DFT results

Compound & Space group & Functional & Offset of the lowest direct gap above the band gap computed with DD-r²SCANH [eV] \\
\hline
chalcopyrite zinc silicon phosphide & - & DD-r2SCANH with spin-orbit coupling & 0.00 \\
gallium aluminum oxide Ga2Al4O9 & P-3c1, no. 165 & DD-r2SCANH with spin-orbit coupling & 0.04 \\
LiCd2InS4 & Cm & DD-r2SCANH with spin-orbit coupling & 0.00 \\
magnesium cadmium zinc sulfide Mg2CdZnS4 & Pmn21, no. 31 & DD-r2SCANH with spin-orbit coupling & 0.00 \\
2H-SnS2 & P-3m1 & DD-r2SCANH with spin-orbit coupling & 0.69 \\
strontium zinc sulfide Sr2ZnS3 & Pnma, no. 62 & DD-r2SCANH with spin-orbit coupling & 0.00 \\
quartz-type gallium orthophosphate & - & DD-r2SCANH with spin-orbit coupling & 0.12 \\
CuIn2AsS2 & Cm & DD-r2SCANH with spin-orbit coupling & 0.00 \\